{"compound": "NaCaY(SO4)3", "space_group": "R3c", "method": "r2SCAN", "E_hull [meV/atom]": 36, "cohesion energy [eV atom⁻¹]": 5.05, "mass per unit volume [g/cm^3]": 2.63}
{"compound": "Ca-La-Rh compound CaLaRh", "space_group": "P3m1, no. 156", "method": "r²SCAN+rVV10", "number of 5d electrons per lanthanum atom in filled states": 2.2, "La 5d-band center vs. E_F (occupied states) [eV]": -2.01, "number of 4f electrons per lanthanum atom in filled states": 0.2, "La 4f-band center vs. E_F (occupied states) [eV]": -2.33, "number of 4d electrons per rhodium atom in filled states": 8.6, "Rh 4d-band center vs. E_F (occupied states) [eV]": -2.53}
{"compound": "bismuth gallium telluride (BiGaTe₂)", "space_group": "R3̄m, no. 166", "method": "r²SCAN+rVV10", "total DOS at the Fermi energy calculated with SOC [per eV per atom]": 0.02}
{"compound": "Mn(NH₂SO₃)₂·4H₂O", "space_group": "P2₁/c, no. 14", "method": "r²SCAN+U+rVV10", "effective mass of electrons [m0]": 0.50}
{"compound": "BaTeS₂O₈", "space_group": "C2/m, no. 12", "method": "r²SCAN shifted to the HSE06 gap", "refractive index n for 589 nm light polarised at 24° to the c axis": 1.74, "refractive index n along [010] at λ = 589 nm": 1.92, "refractive index at 589 nm in a direction 54° from the a axis": 1.92}
{"compound": "Ca-Sc-Al compound CaSc₅Al₃", "space_group": "P6₃/mcm, no. 193", "method": "r2SCAN", "partial DOS of Ca 3d states at E_F per eV and Ca atom": 0.27, "partial DOS of Sc 3d states at E_F per eV and Sc atom": 1.05, "partial DOS of Al 3p states at E_F per eV and Al atom": 0.17}
{"compound": "iron chromium bromide (Fe₂CrBr₈)", "space_group": "Cm, no. 8", "method": "r²SCAN+U+rVV10", "E_hull [meV/atom]": 100, "mass per unit volume [g/cm^3]": 4.14}
{"compound": "potassium strontium chromium bromide (KSrCrBr₆)", "space_group": "P3̄1c, no. 163", "method": "r²SCAN+U+rVV10", "electric field gradient V_zz at K [×10²¹ V/m²]": 0.018, "potassium electric field gradient (EFG) asymmetry parameter": 0.00, "magnitude of C_Q(K) [MHz]": 0.026, "highest nuclear quadrupole resonance frequency of potassium [MHz]": 0.013, "electric field gradient V_zz at Sr [×10²¹ V/m²]": 3.63, "strontium electric field gradient (EFG) asymmetry parameter": 0.00}
{"compound": "C₇H₁₄N₄O₅S", "space_group": "P1, no. 1", "method": "HSE06", "calculated band-gap energy [eV]": 4.86}
{"compound": "Sr4Au5Ge3", "space_group": "Cm", "method": "r2SCAN", "elastic tensor component C44 [GPa]": 30.1, "elastic tensor component C55 [GPa]": 23.5, "elastic tensor component C66 [GPa]": 29.2, "elastic tensor component C15 [GPa]": -15.1, "elastic tensor component C25 [GPa]": -14.5, "elastic tensor component C35 [GPa]": -20.9}
{"compound": "Rb3NaNp2Se6", "space_group": "C2/m", "method": "r²SCAN+rVV10", "density of states effective mass for electrons [m0]": 28, "effective density of states in the conduction band at 300 K [per cm³]": 3.7e+21, "spacing of the two lowest conduction bands in the spin channel of the CBM [eV]": 0.00, "hole effective mass m_h* [m0]": 5.3, "valence-band density-of-states effective mass [m0]": 8.1, "effective valence band density of states (300 K) [per cm³]": 5.8e+20}
{"compound": "ruthenium gallium boride (Ru₂GaB)", "space_group": "Cmcm, no. 63", "method": "r2SCAN", "number of 4d electrons per ruthenium atom in filled states": 7.3, "Ru 4d-band center vs. E_F (occupied states) [eV]": -3.08, "number of 4s electrons per gallium atom in filled states": 0.9, "Ga 4s-band center vs. E_F (occupied states) [eV]": -7.98, "number of 4p electrons per gallium atom in filled states": 2.0, "Ga 4p-band center vs. E_F (occupied states) [eV]": -4.67}
{"compound": "C₁₄H₈ClCuN₅O₄", "space_group": "Cc, no. 9", "method": "r²SCAN+rVV10 shifted to the HSE06 gap", "refractive index at 589 nm in a direction 58° from the a axis": 1.57, "refractive index n along [010] at λ = 589 nm": 1.94, "refractive index n for 589 nm light polarised at 27° to the c axis": 2.06}
{"compound": "Cs₂RbSeF", "space_group": "P4/mmm, no. 123", "method": "r²SCAN+rVV10 shifted to the HSE06 gap", "n(E ⊥ c) at 589 nm": 2.01, "n_c(589 nm)": 1.98}
{"compound": "CdB₁₂H₁₂", "space_group": "Cc, no. 9", "method": "r²SCAN+rVV10", "shortest B–H distance [Å]": 1.18, "shortest Cd–H distance [Å]": 2.02}
{"compound": "K₃MoO₃(PO₄)", "space_group": "C2/m, no. 12", "method": "r2SCAN", "average net Bader charge per K atom [e]": 0.88, "average net Bader charge per Mo atom [e]": 2.75, "average net Bader charge per P atom [e]": 3.85, "average net Bader charge per O atom [e]": -1.32}